tetragonal Sc5MgPd4 intermetallic (space group P4/mmm, No. 123) / r2SCAN meta-GGA / elastic modulus c11 144 GPa / elastic modulus c12 72.7 GPa / elastic modulus c13 70.4 GPa / elastic modulus c33 96.5 GPa / elastic modulus c44 45.2 GPa / elastic modulus c66 38.2 GPa